Simulation summary

Compound  Symmetry  Functional  ρ(300 K) [μΩ-cm]
BaZn₃Si  I4mm, #107  DFT-PBEsol  24.5
LaRuIrB₂  I-4m2, #119  DFT-r2SCAN  27.0
ZrTa3Al2C2  P3m1  DFT-r2SCAN  21.8
W₂VC₃  Cm, #8  DFT-r2SCAN  34.6